{"formula": "a-HfO2 (6.7 OH/nm²)", "case": "reaction C8H11O3Si* + H2O → C8H12O3Si + OH* at a full inhibitor layer of trimethoxy(phenyl)silane (bound by SiPh(OMe)3 + H* → SiC8H11O2* + CH4O; 2.5 per nm²), 1.19 nm² supercell", "xc": "r2SCAN+rVV10", "remark": "this method missed its lab check on layers' densities and losses; one patch of a glass that a learned potential made", "reaction energy (from the separated reactants to the adsorbed products) [eV]": 0.26, "reaction energy (from the separated reactants to the separated products) [eV]": 1.08, "desorption energy of the gaseous product [eV]": 0.82}